At the scalar-relativistic r²SCAN level, an isolated Kr⁰–Pt⁰ atom pair (different orbitals for different spins, lowest state found) shows an expectation value of the S² operator with the atoms 0.35 Å apart of 6.11, an expectation value of the S² operator with the atoms 0.4 Å apart of 2.02, an expectation value of the S² operator with the atoms 0.45 Å apart of 0.00, an expectation value of the S² operator with the atoms 0.5 Å apart of 0.00, an expectation value of the S² operator with the atoms 0.6 Å apart of 0.00 and an expectation value of the S² operator with the atoms 0.7 Å apart of 0.08.

At the scalar-relativistic r²SCAN level, an isolated Zn⁰–Ga⁰ atom pair (different orbitals for different spins, lowest state found) shows an expectation value of the S² operator with the atoms 0.6 Å apart of 0.75, an expectation value of the S² operator with the atoms 0.7 Å apart of 0.76, an expectation value of the S² operator with the atoms 0.8 Å apart of 0.76, an expectation value of the S² operator with the atoms 0.9 Å apart of 3.75, an expectation value of the S² operator with the atoms 1 Å apart of 3.75 and an expectation value of the S² operator with the atoms 1.1 Å apart of 3.76.

According to scalar-relativistic r²SCAN, an isolated pair of neutral Mg and Cd atoms (lowest electronic state found, spin-unrestricted) has an expectation value of the S² operator with the atoms 3 Å apart of 0.00.

According to scalar-relativistic r²SCAN, an isolated pair of neutral Ti and Cr atoms (lowest electronic state found, spin-unrestricted) has an expectation value of the S² operator with the atoms 1.1 Å apart of 0.00, an expectation value of the S² operator with the atoms 1.2 Å apart of 0.00, an expectation value of the S² operator with the atoms 1.3 Å apart of 2.00, an expectation value of the S² operator with the atoms 1.4 Å apart of 2.01, an expectation value of the S² operator with the atoms 1.5 Å apart of 2.03 and an expectation value of the S² operator with the atoms 1.6 Å apart of 2.30.

According to scalar-relativistic r²SCAN, an isolated Cl⁰–Sr⁰ atom pair (different orbitals for different spins, lowest state found) has an expectation value of the S² operator with the atoms 1.8 Å apart of 0.75, an expectation value of the S² operator with the atoms 2 Å apart of 0.75 and an expectation value of the S² operator with the atoms 2.2 Å apart of 0.75.

At the scalar-relativistic r²SCAN level, an isolated Cr⁰–La⁰ atom pair (different orbitals for different spins, lowest state found) shows an expectation value of the S² operator with the atoms 0.7 Å apart of 0.76, an expectation value of the S² operator with the atoms 0.8 Å apart of 0.76, an expectation value of the S² operator with the atoms 0.9 Å apart of 0.75, an expectation value of the S² operator with the atoms 1 Å apart of 0.75, an expectation value of the S² operator with the atoms 1.1 Å apart of 0.76 and an expectation value of the S² operator with the atoms 1.2 Å apart of 0.75.

At the scalar-relativistic r²SCAN level, an isolated K⁰–In⁰ atom pair (different orbitals for different spins, lowest state found) shows an expectation value of the S² operator with the atoms 0.25 Å apart of 0.00, an expectation value of the S² operator with the atoms 0.3 Å apart of 0.00, an expectation value of the S² operator with the atoms 0.35 Å apart of 0.00, an expectation value of the S² operator with the atoms 0.4 Å apart of 0.00, an expectation value of the S² operator with the atoms 0.45 Å apart of 2.01 and an expectation value of the S² operator with the atoms 0.5 Å apart of 6.01.

At the scalar-relativistic r²SCAN level, an isolated La⁰–Bi⁰ atom pair (different orbitals for different spins, lowest state found) shows an expectation value of the S² operator with the atoms 0.4 Å apart of 2.00, an expectation value of the S² operator with the atoms 0.45 Å apart of 2.00, an expectation value of the S² operator with the atoms 0.5 Å apart of 2.00, an expectation value of the S² operator with the atoms 0.6 Å apart of 2.01, an expectation value of the S² operator with the atoms 0.7 Å apart of 3.02 and an expectation value of the S² operator with the atoms 0.8 Å apart of 2.01.

At the scalar-relativistic r²SCAN level, an isolated Co⁰–Br⁰ atom pair (different orbitals for different spins, lowest state found) shows an expectation value of the S² operator with the atoms 2 Å apart of 2.02.

According to scalar-relativistic r²SCAN, an isolated Al⁰–Nb⁰ atom pair (different orbitals for different spins, lowest state found) has an expectation value of the S² operator with the atoms 1.1 Å apart of 2.05, an expectation value of the S² operator with the atoms 1.2 Å apart of 2.06, an expectation value of the S² operator with the atoms 1.3 Å apart of 2.07, an expectation value of the S² operator with the atoms 1.4 Å apart of 2.01, an expectation value of the S² operator with the atoms 1.5 Å apart of 2.01 and an expectation value of the S² operator with the atoms 1.6 Å apart of 2.02.

According to scalar-relativistic r²SCAN, an isolated Ca⁰–W⁰ atom pair (different orbitals for different spins, lowest state found) has an expectation value of the S² operator with the atoms 0.3 Å apart of 0.00, an expectation value of the S² operator with the atoms 0.35 Å apart of 0.00, an expectation value of the S² operator with the atoms 0.4 Å apart of 0.00, an expectation value of the S² operator with the atoms 0.45 Å apart of 0.00, an expectation value of the S² operator with the atoms 0.5 Å apart of 0.00 and an expectation value of the S² operator with the atoms 0.6 Å apart of 0.00.

According to scalar-relativistic r²SCAN, an isolated Cl⁰–Ag⁰ atom pair (different orbitals for different spins, lowest state found) has an expectation value of the S² operator with the atoms 0.6 Å apart of 0.00, an expectation value of the S² operator with the atoms 0.7 Å apart of 0.00, an expectation value of the S² operator with the atoms 0.8 Å apart of 0.00, an expectation value of the S² operator with the atoms 0.9 Å apart of 0.00, an expectation value of the S² operator with the atoms 1 Å apart of 0.00 and an expectation value of the S² operator with the atoms 1.1 Å apart of 0.00.